{"compound": "cubic PtSc3O", "space_group": "Pm-3m", "method": "DFT (LDA)", "remark": "without LO-TO splitting", "maximum zone-center phonon frequency (no LO-TO splitting) [cm^-1]": 546}